Simulation summary

an O vacancy with added H near the interface of amorphous HfO2 on monolayer WS2 (1.1 Å into the amorphous HfO2 from interface 1) was studied in r2SCAN+rVV10 (remark: one site in one model; the defect moves or rebonds away from this site; a lower structure may be missing; not checked against measurements), where its binding energy (positive if bound) relative to interstitial H 5.6 Å into the amorphous HfO2 (Fermi level at the CBM of monolayer WS2) equals -0.03 eV.